When V1 W1 Zr1 (Imma) (+2.4% axial strain along [001] at fixed cross-section) is calculated with rev-vdW-DF2, the density of states within about 0.2 eV of the Fermi energy is 1.208 states/eV per atom.
When Cd1 Sb2 (I4_122) is calculated with DFT (LDA), the density of states within about 0.2 eV of the Fermi energy is 0.167 states/eV per atom, the modulus of rigidity (Hill average) is 15.00 GPa, the VRH Young's modulus is 40.05 GPa, the c11 is 43.45 GPa, the c12 is 36.39 GPa and the c13 is 35.96 GPa.
When Pd1 Pt2 Sb1 Te1 (P2_1/m) is calculated with DFT-HSE06 (remark: doubtful: the cells may differ in a second way, such as a distortion that only some of them made, so their differences needn't come from the stated change), the density of states within about 0.2 eV of the Fermi energy is 0.317 states/eV per atom.
When Al1 Co2 Cu2 Ir1 (Imm2) is calculated with DFT-PBEsol, the density of states within about 0.2 eV of the Fermi energy is 1.039 states/eV per atom, the spin polarization P close to the Fermi level is -45.61 % and the largest local magnetic moment (spin contribution) is 1.229 μB.
When Co2Ag3Al3 (P4/mmm) is calculated with DFT (LDA), the density of states within about 0.2 eV of the Fermi energy is 0.530 states/eV per atom, the spin polarization P close to the Fermi level is 6.66 % and the largest local magnetic moment (spin contribution) is 0.360 μB.
When Ge4 Ir1 Ni1 Zr2 (Pm) is calculated with DFT-r2SCAN, the density of states within about 0.2 eV of the Fermi energy is 0.319 states/eV per atom.
We ran DFT-HSE06 on Ag1 Se1 (I4/m) and found that its density of states within about 0.2 eV of the Fermi energy is 0.276 states/eV per atom.
We ran rVV10 on Cr1 Fe1 H1 (Pmma) ((100) plane strained biaxially by +1.5%) and found that its density of states within about 0.2 eV of the Fermi energy is 0.800 states/eV per atom.
When L12 PdCu3 (Pm-3m) (+1.5% axial strain along [110] at fixed cross-section) is calculated with OFR2 (remark: doubtful: the k-mesh, or the interpolation on it, may be too coarse), the density of states within about 0.2 eV of the Fermi energy is 0.382 states/eV per atom and the Fermi velocity averaged over the Fermi surface is 6.887 10⁵ m/s.
We ran DFT-HSE06 on C1 Ga1 Hf1 Nb1 (P-6m2) and found that its density of states within about 0.2 eV of the Fermi energy is 0.240 states/eV per atom, its modulus of rigidity (Hill average) is 113.2 GPa, its VRH Young's modulus is 278.9 GPa, its c11 is 321.3 GPa, its c12 is 99.01 GPa and its c13 is 110.5 GPa.
When Al1 Mn1 Nb1 Ni1 (F-43m) is calculated with DFT-r2SCAN, the density of states within about 0.2 eV of the Fermi energy is 0.766 states/eV per atom, the Fermi velocity averaged over the Fermi surface is 2.863 10⁵ m/s, the modulus of rigidity (Hill average) is 80.54 GPa, the VRH Young's modulus is 213.4 GPa, the c11 is 264.1 GPa and the c12 is 172.2 GPa.
We ran DFT-r2SCAN on In1 Mg1 Ni1 Pt1 (F-43m) (pressure: 8 GPa) and found that its density of states within about 0.2 eV of the Fermi energy is 0.474 states/eV per atom and its Fermi velocity averaged over the Fermi surface is 7.109 10⁵ m/s.
We ran MS-PBEl on As2 Cr1 Zr6 (P-62m) (pressure: 15 GPa) and found that its density of states within about 0.2 eV of the Fermi energy is 0.691 states/eV per atom.
When carbon disulphide (P-3m1) is calculated with SCAN, the density of states within about 0.2 eV of the Fermi energy is 0.348 states/eV per atom and the Fermi velocity averaged over the Fermi surface is 7.601 10⁵ m/s.
When Bi1 La1 Pd6 (P4/mmm) is calculated with DFT-HSE06, the density of states within about 0.2 eV of the Fermi energy is 0.239 states/eV per atom.
When Mn1 Nb1 Zn6 (P4/mmm) is calculated with r2SCAN+rVV10, the density of states within about 0.2 eV of the Fermi energy is 0.366 states/eV per atom, the spin polarization P close to the Fermi level is -19.04 % and the largest local magnetic moment (spin contribution) is 3.512 μB.
We ran DFT-r2SCAN on Hf1 Ru1 Si1 (P-62m) and found that its density of states within about 0.2 eV of the Fermi energy is 0.391 states/eV per atom.
When N5 Nb3 W1 Zr1 (Imm2) is calculated with DFT-r2SCAN, the density of states within about 0.2 eV of the Fermi energy is 0.306 states/eV per atom.
We ran DFT (LDA) on Co1 Hf4 Ru3 (Pmmm) (+1% biaxial strain in (001), no Poisson relaxation) and found that its density of states within about 0.2 eV of the Fermi energy is 0.609 states/eV per atom and its largest local magnetic moment (spin contribution) is 0.001 μB.
We ran DFT-HSE06 on Al3 Nb4 (P6/mmm) and found that its density of states within about 0.2 eV of the Fermi energy is 0.516 states/eV per atom.
When Al2 Co1 Ga1 (Cmcm) is calculated with AM05, the density of states within about 0.2 eV of the Fermi energy is 0.385 states/eV per atom.
We ran DFT-r2SCAN on L12 FePd3 (Pm-3m) (uniaxial [110] strain of -2.4%) and found that its density of states within about 0.2 eV of the Fermi energy is 0.551 states/eV per atom, its Fermi velocity averaged over the Fermi surface is 3.731 10⁵ m/s, its spin polarization P close to the Fermi level is -48.56 %, its largest local magnetic moment (spin contribution) is 3.571 μB, its E_strained − E_unstrained is 6.080 meV/atom and its uniaxial normal stress (compression negative) is -5.883 GPa. In the lab, unstrained FePd3 (Cu3Au type, Pm-3m) shows an ordered moment of 3.1 μB (for Fe, atomically ordered, neutron diffraction).
We ran rSCAN on ordered Ta0.5Nb0.5C (P-3m1) (pressure: 4 GPa) (remark: doubtful) and found that its density of states within about 0.2 eV of the Fermi energy is 0.458 states/eV per atom.
When TaV7 (I4/mmm) (+1.5% shear strain between [001] and [100]) is calculated with DFT-PBEsol, the density of states within about 0.2 eV of the Fermi energy is 1.706 states/eV per atom, the E_strained − E_unstrained is 0.295 meV/atom and the shear component of the stress tensor is 0.435 GPa.